transition-state theory on RPBE with r2SCAN+rVV10's prefactor predicts that a single Cl adatom on the Ir(111) surface (remark: the same calculation in r2SCAN+rVV10 missed its lab check on barriers) has a rate per path of hopping in the easiest direction (25 °C) of 2.8e+10 s⁻¹ and a rate per path of hopping in the easiest direction (100 °C) of 7.5e+10 s⁻¹.
PBEsol predicts that the band of the antisymmetric Si-H stretch of SiH3 bonded to Si (one mode per cell) at the reacting site after the step SiH4(g) → SiH3* + H* (at the two atoms of one dimer (bare Si and bare Si)) on clean Si0.25Ge0.75(001)-2×1 (cell area 2.5 nm²) (remark: not checked against measurements; the product may have lower forms) has an infrared intensity (per cell, field normal to the surface) of 0.8 km/mol.
PBEsol on r2SCAN geometries predicts that the N PKA in Si3N4 (trisilicon tetranitride) (β phase of Si3N4, site on a 3-fold axis coordinated by 3 Si, 182 atoms, T = 0 K, one 32.6 eV recoil event directed about 3° from [11-20] and at 22° to a bond vector from the site, aimed 0.2 Å wide of the N atom 4.8 Å ahead) (remark: not checked against measurements) has an energy stored in the relaxed damage of 8.85 eV.
LDA gives w-ZnO with 4.17% Hf and 4.17% compensating vacancies on the cation sublattice (zero external stress, random alloy modelled by one Zn44Hf2O48 SQS) (remark: not checked against measurements) a static permittivity perpendicular to c (at fixed strain) of 9.54 and a static permittivity along c (at fixed strain) of 11.19.
PBEsol on r2SCAN geometries predicts that Mo solute in NiSi (nickel monosilicide) (Pnma) (chemical potentials bounded by the elemental phases or spontaneous vacancy formation, competing compounds not considered) (remark: not checked against measurements) has an equilibrium activation energy of diffusion as an interstitial, from its most stable site (Ni-rich) of 3.56 eV and an equilibrium activation energy of diffusion as an interstitial, from its most stable site (Si-rich) of 4.74 eV.
r2SCAN+rVV10 predicts that the reaction Si-CH3 + HCl → Si-Cl + CH4 of one molecule with one Si-CH3 bond in amorphous SiC:H dielectric whose H atomic fraction is 42% (represented by Si40C44H60) (lowest obtained in a survey of bonds of the same type) (remark: this method missed its lab check on reaction energies; the glass is a bond-switching model) has a reaction energy (from the free gas and the empty glass, with the by-product removed to the gas, negative if favourable) of -1.36 eV.
HISS + transition-state theory with a kT/h prefactor gives Si4O5N2/Si(001) interface with a nearby oxygen vacancy (0.3 Å into the amorphous Si4O5N2 from interface 1, total charge 0, reaction: Si-Si + HF → Si-F + H-Si) (remark: one path at one site in one model; the reactants have a lower arrangement; not checked against measurements) a log10 of the zero-point-corrected forward rate per second (at 125 °C) of 8.3 and a log10 of the zero-point-corrected forward rate per second (at 400 °C) of 10.4.
optB88-vdW//rev-vdW-DF2 predicts that loss of the cyclic CCHCHCHCHCH ligand from adsorbed Mo(cyclo-CCHCHCHCHCH) to the Mo(110) surface, leaving Mo* (remark: this method puts whole depositions too far uphill) has a reaction energy (each species adsorbed separately) of 0.53 eV.
HSE06 on r2SCAN geometries predicts that a Ga atom (bonded to 4 O at 1.82 to 1.87 Å) (the lower in coupling of 2 such) in low-density amorphous structure of InGaZnO4 at 5.24 grams per cubic centimetre (melt-quench model no. 6, without defects) (remark: such values missed their lab check; a learned potential made the glass) has a quadrupole coupling C_Q of ⁷¹Ga of 13.1 MHz.
ωB97M-V//ωB97X-D3(BJ) predicts that the gas-phase dissociation MoMeCl4⁺ (rearranged) → MoCl4 + CH3⁺ (remark: not checked against measurements) has a dissociation energy at 0 K of 2.68 eV.
HSE06 ΔSCF on r2SCAN geometries predicts that a C antisite on the Si site paired with H in an interstitial position (C_{Si}–H_{i}) in 4H-carborundum (P63mc) (4H polytype, charge +1, on the Si site with 4 C at 1.88 to 1.89 Å, atom: C with 3 C at 1.53 to 1.54 Å, part of the defect) (remark: such values missed their lab check) has a core-level C 1s binding-energy shift (relative to the mean over C's sites in the perfect crystal) of 4.18 eV.
RPBE//rev-vdW-DF2 gives the reaction SiN(C(CH3)(NCH3))(CH3)* → Me-amd* + Si* on Ru/Si-terminated CsCl-type RuSi(110) (Me-amd: N,N'-dimethylacetamidinate) (remark: not checked against measurements) a reaction energy (each species adsorbed separately) of 0.36 eV.
HSE06 gives B on the Si site paired with C on the Si site (B_{Si}–C_{Si}) in α-quartz silicon(IV) oxide (P3221) (charge 0, spin 1/2, about C1 symmetry, nucleus: B with 3 O at 1.36 to 1.37 Å, part of the defect, 3.97 Å from the atom with the most spin) (remark: in a test radical the isotropic part was over 25% off the all-electron value) a principal ¹¹B hyperfine value (smallest in size) of -0.35 MHz, a principal ¹¹B hyperfine value (middle in size) of -0.38 MHz, a principal ¹¹B hyperfine value (largest in size) of 0.73 MHz and a core-polarization part of the isotropic ¹¹B hyperfine coupling of 0.00 MHz.
DD-r2SCAN predicts that a single vacancy (Vac_{Si}) in elemental silicon-I (lowest-energy configuration for each charge state) (remark: the spin is unsure) has a relaxation volume (charge -1, Fermi level at the valence band top) of -20.6 Å³, a relaxation volume (charge -1, Fermi level at the conduction band bottom) of -17.9 Å³, a slope of the formation energy with tensile biaxial strain in the (001) plane (charge -1, Fermi level at the valence band top, minimum over orientations) of 78 meV/%, a slope of the formation energy with tensile biaxial strain in the (001) plane (charge -1, Fermi level at the valence band top, maximum over orientations) of 328 meV/%, a slope of the formation energy with tensile strain under uniaxial stress along [110] (charge -1, Fermi level at the valence band top, minimum over orientations) of 37 meV/% and a slope of the formation energy with tensile strain under uniaxial stress along [110] (charge -1, Fermi level at the valence band top, maximum over orientations) of 232 meV/%.
r2SCAN on HSE06 geometries predicts that Nb on the Hf site (Nb_{Hf}) in monoclinic hafnium(IV) oxide (P21/c) (charge -1, spin 1, about C1 symmetry, nucleus: O with 3 Hf at 2.12 to 2.23 Å and 1 Nb at 2.22 Å, 2.22 Å from the atom with the most spin) has a quadrupole coupling eQVzz/h of ¹⁷O of -0.94 MHz and a net spin on the atom (in its Voronoi cell) of 0.059 electrons.
HSE06 predicts that N on O's site in amorphous In-Ga-Zn oxide (In:Ga:Zn = 4:2:3) (at an O site originally bonded to Ga at 1.83 Å, Zn at 2.03 Å, In at 2.18 Å) (remark: a learned potential made the glass; not checked against measurements, and a related check on crystals missed; one site in one model) has a transition level above valence band (+1/-1) of 1.63 eV.